Simulation summary

crystal & space group & method & remark & result & measured \\
\hline
hexagonal palladium monogermanide & No. 194 & DFT (r2SCAN) & - & lowest optical phonon at the zone centre (negative if imaginary) 84.99 cm⁻¹ & - \\
gray elemental selenium & - & r2SCAN+D3(BJ) & - & hole mass (harmonic mean over directions) 0.391 m_e & hole mass = 1.4 m_e (trigonal, density-of-states) \\
FeSe & P63/mmc & PET-OMat-S (machine-learned potential) & doubtful: it includes the strain energy of another functional's geometry & energy relative to the P4/nmm structure 242.2 meV/atom & - \\
vacancy-ordered double perovskite potassium hexabromostannate(IV) & No. 225 & DFT-PBEsol & - & formation energy -1.3 eV per atom & K2SnBr6 (phase not stated): formation enthalpy = -1218 kJ/mol (298 K) \\